Simulation summary

Q: What does r²SCAN on HSE06 geometries give for Ga on Al's site next to S on N's site in wurtzite AlN in P63mc (charge 0, spin 1/2, about Cs symmetry, nucleus: S with 3 Al at 2.21 to 2.25 Å and 1 Ga at 2.36 Å, part of the defect, 2.36 Å from the atom with the most spin)?
A: The ³³S nuclear quadrupole coupling constant is -0.49 MHz and the integrated spin magnetization in the atom's Voronoi volume is -0.003 electrons.

Task: estimate the optB86b-vdW on r²SCAN geometries result for vacancy-assisted Cu migration in trigonal Ni-Al compound Ni2Al3 in P-3m1 (substitutional on the Al site, paired with an Al vacancy, chemical potentials limited by the elemental phases or spontaneous vacancy formation, competing compounds neglected) (remark: the same calculation in r2SCAN missed its lab check; diffusion in real samples may be far faster).
Answer: Ni-rich activation energy for diffusion via equilibrium vacancies 2.89 eV and Al-rich activation energy for diffusion via equilibrium vacancies 3.92 eV

Q: What does HSE06 ΔSCF on r²SCAN+rVV10 geometries give for a C atom (in C6H8N, which has no bond to the surface; bonded to H and 2 C; one of 5 alike) of reacted aniline (turned into C6H8N (with H from the slab, with no bond to the surface)) on GaN(0001), with OH on three in four of the top Ga atoms and H2O on the rest (coverage 0.95 per nm²) (remark: not checked against measurements; the slab has an unscreened polarization field; the surface is metastable, as it has a lower form; other products may be lower)?
A: The core-electron binding-energy shift of C 1s relative to C bonded to H and 2 C in aniline vapour, averaged over 5 such atoms is 0.39 eV.

Task: estimate the DFT (r2SCAN) result for vacancy-assisted Cu migration in cubic ruthenium silicide (RuSi) in Pm-3m (substituting for Ru, as a complex with a vacant Ru site) (remark: not checked against measurements).
Answer: solute–vacancy binding energy (positive = attractive) 0.10 eV

Task: estimate the rev-vdW-DF2 result for an ordered monolayer of the thiol C12H26S (R-SH → RS* + ½ H2, R = dodecyl) on bare CoSi2(111), ending in a Si-Co-Si trilayer (4.1 molecules per nm², 2 per cell) (remark: this kind of calculation missed its lab check; such changes were mostly too negative).
Answer: work function change upon coating -1.67 eV

Q: What does DFT (r2SCAN) give for Cl on O's site next to Cl on O's site in Cu2O in Pn-3m (charge -2) (remark: such values missed their lab check, which had only other elements)?
A: The Cu 2p initial-state CLS (binding-energy scale, perfect-crystal reference) of one atom at a distance of 1.2 Å from the defect centre is -1.18 eV, the Cu 2p initial-state CLS (binding-energy scale, perfect-crystal reference) of one atom at a distance of 1.7 Å from the defect centre is -1.45 eV, the Cu 2p initial-state CLS (binding-energy scale, perfect-crystal reference) of one atom at a distance of 1.8 Å from the defect centre is -1.29 eV, the Cu 2p binding energy shift from the defect-free crystal in the initial-state approximation, for one atom 3.0 Å from the defect centre (lower value of 2 site types at this distance) is -1.23 eV, the initial-state Cu 2p core-level shift (CLS, binding-energy scale) from pristine bulk for one atom in the shell 3.0 Å from the defect center, higher in value of the shell's 2 site classes is -1.00 eV and the Cu 2p initial-state CLS (binding-energy scale, perfect-crystal reference) of one atom at a distance of 3.1 Å from the defect centre is -1.08 eV.

Q: What does r²SCAN+rVV10 on rev-vdW-DF2 geometries give for an ordered monolayer of the thiol C6H5F9S (R-SH → RS* + H*, R = 1H,1H,2H,2H-perfluorohexyl, H* on a surface anion) on bare wurtzite ZnO(10-10) (2.39 molecules per nm², 2 per cell) (remark: this kind of calculation missed its lab check; such changes were mostly too negative)?
A: The ΔWF upon coating (vacuum-level offset, band bending not included) is 0.00 eV.

Q: What does DFT (r2SCAN) give for an In atom (bonded to 6 O at 2.10 to 2.24 Å) in a-InGaO (In:Ga = 1:1) (no defects, quench #6) (remark: such values missed their lab check, which had only other elements; a learned potential made the glass)?
A: The C_Q (e²qQ/h) of ¹¹⁵In is 95 MHz and the asymmetry parameter η of the electric field gradient tensor is 0.88.